Simulation summary

ωB97M-V//ωB97X-D3(BJ) gives the gas-phase reaction MoF6 + SiH(NH2)3 → MoHF5 + SiF(NH2)3 (second reactant: a molecular model of a hydride on nitride; surface modeled: silicon nitride) (remark: not checked against measurements) a reaction enthalpy at 298 K of -56.7 kJ/mol, a Gibbs energy of reaction at 100 °C and 1 bar of -64.9 kJ/mol, a Gibbs energy of reaction at 200 °C and 1 bar of -67.0 kJ/mol, a Gibbs energy of reaction at 300 °C and 1 bar of -69.1 kJ/mol and a Gibbs energy of reaction at 400 °C and 1 bar of -71.2 kJ/mol. HSE06 ΔSCF predicts that the mean line of the regular O atoms inside the amorphous SiO2 in a stack of SiO2 on Si(001) under 1.5% biaxial tension (remark: one small model of the interface) has a core-level O 1s binding energy (from the valence band maximum of Si, calibrated to one measured line) of 532.43 eV. HSE06 + transition-state theory with r2SCAN prefactors predicts that interstitial H in amorphous InGaZnO4 (cooled at 3 K/ps) (168-atom sample no. 7) (remark: a learned potential made the glass; the activation energy is too high, to judge by measurements) has an activation energy of the defect's diffusivity (charge +1, 100 to 400 °C) of 0.99 eV and a log10 of the diffusivity's Arrhenius prefactor in cm²/s (charge +1, 100 to 400 °C) of -1.5. ωB97M(2)//PBE0-D3(BJ) gives the gas-phase reaction La(iPr-amd)3 + H2O → La(OH)(iPr-amd)2 + HiPr-amd (iPr-amd: N,N'-diisopropylacetamidinato) (remark: not checked against measurements) a reaction enthalpy at 298 K of 26.5 kJ/mol.